Calculated properties

With DFT (PBEsol), we obtain for Pd2CoNiSn2Si2 (Pm) (on the lattice of Pd2CoNiGe2Si2) a ⟨d$_{NN}$⟩ of 2.329 Å and an avg. NN distance at the Sn site (8 neighbors) of 2.575 Å. With DFT (PBE), we obtain for SrSi$_{2}$ (P$\bar{3}$m1) (keeping the CaSi$_{2}$ lattice) a ⟨d$_{NN}$⟩ of 2.603 Å and an avg. NN distance at the Sr site (6 neighbors) of 3.073 Å. With PBE+D3(BJ), we obtain for Hf$_{3}$Nb$_{2}$Te$_{10}$ (P$\bar{3}$m1) (keeping the Hf$_{3}$V$_{2}$Te$_{10}$ lattice) a ⟨d$_{NN}$⟩ of 2.829 Å and an avg. NN distance at the Nb site (6 neighbors) of 2.803 Å. Calculations on thortveitite-type Mg2As2O7 (C2/m) (+1.6% uniaxial strain along [100], other dimensions held) with DFT (PBEsol) yield a ⟨d$_{NN}$⟩ of 1.770 Å, a shortest Mg–X distance (X in the first shell) of 2.064 Å and a distance from magnesium to the furthest atom in its first coordination sphere of 2.197 Å.